Calculated properties

According to HSE06, the Mo$_{Si}$ defect in beta-SiC (charge state +2) (remark: from a small supercell, whose images affect the defect strongly) has a Mo-C bond length (4 nearest C atoms) of 1.94 Å and a harmonic molybdenum–carbon stretch constant for the 4 closest carbon atoms of 16.9 eV/Å².
According to HSE06, the Mo$_{C}$ defect in cubic diamond (C) (charge state -1, 1 unpaired electron) (remark: rough, as its electronic state depends on the k-points) has a Mo-C bond length (4 nearest C atoms) of 1.84 Å.